First-principles data

crystal	space group	system	theory	result
NbTaC2	R-3m, #166	+2.25% [0001] uniaxial strain	r2SCAN	volume 11.3 Å³ per atom
Cd5MgS6	P31m, #157	ε = +3% along [0001], all other strain components zero	GLLB-SC	mean electron effective mass 0.20 electron masses
NbTaN2	P-6m2, #187	+1% [0001] uniaxial strain	PBE	mean transverse strain -0.167 %
Ge2InTaO6	P4/mmm, #123	-	r²SCAN+rVV10	lowest optical phonon at the zone centre (negative if imaginary) -312.6 cm⁻¹